Task: estimate the MEAM (force field) result for TiAl3-type VPd3 ((001) biaxial strain, ε = -2%).
Answer: strain energy 4.547 meV/atom and average in-plane normal stress (+ tensile, − compressive) -2.577 GPa

Task: estimate the PET-OMat-S (machine-learned potential) result for InNiF6 (space group R-3) (+3% uniaxial strain along [0001]).
Answer: strain energy 2.185 meV/atom and σ (uniaxial, tension positive) 1.813 GPa

Task: estimate the DFT-PBEsol result for MgHg2S3 (space group Cc) (uniaxial strain ε = +2.4% along [010]).
Answer: strain energy 2.017 meV/atom and σ (uniaxial, tension positive) 1.115 GPa

Task: estimate the DFT-PBEsol result for 2H-CuAlO2 (space group P63/mmc) ((11-20) biaxial strain, ε = -3.6%).
Answer: strain energy 42.12 meV/atom and average in-plane normal stress (+ tensile, − compressive) -19.89 GPa

Q: What does DFT-PBEsol give for KMgCuS2 (space group P2/c) (strained +1.5% in shear between [001] and [010])?
A: The strain energy is 0.259 meV/atom and the stress in shear is 0.241 GPa.

Q: What does PET-OMat-S+D3(BJ) (machine-learned potential) give for 1T-HfSe2 (space group P-3m1) (+2% uniaxial strain along [0001], other dimensions held)?
A: The strain energy is 1.311 meV/atom and the σ (uniaxial, tension positive) is 0.821 GPa.

Q: What does DFT-PBEsol give for Mg2Zn2S3Te (space group Amm2) (uniaxial strain ε = -3.6% along [010])?
A: The strain energy is 6.319 meV/atom and the σ (uniaxial, tension positive) is -2.461 GPa.

Q: What does GFN1-xTB (tight binding) give for rock-salt InAs (space group Fm-3m) (uniaxial strain ε = -1.5% along [110])?
A: The strain energy is -0.387 meV/atom and the σ (uniaxial, tension positive) is 0.251 GPa.

Q: What does SevenNet-0 (machine-learned potential) give for Sr8RuIr3 (space group Pm-3m) (uniaxial strain ε = +1% along [111])?
A: The strain energy is 0.152 meV/atom and the σ (uniaxial, tension positive) is 0.148 GPa.

Task: estimate the PET-OMat-S+D3(BJ) (machine-learned potential) result for CsCl-type KH (space group Pm-3m) (-2.4% biaxial strain in the (001) plane).
Answer: strain energy 3.923 meV/atom and average in-plane normal stress (+ tensile, − compressive) -1.499 GPa

Task: estimate the r²SCAN+D3(BJ) result for Sb4O2S2TeSe (space group Cm) (uniaxial strain ε = +2% along [010]).
Answer: strain energy 2.845 meV/atom and σ (uniaxial, tension positive) 1.916 GPa

Task: estimate the DFT-PBEsol result for Ra2ZrSnO6 (space group Fm-3m) ((001) biaxial strain, ε = +2%).
Answer: strain energy 10.71 meV/atom and average in-plane normal stress (+ tensile, − compressive) 5.604 GPa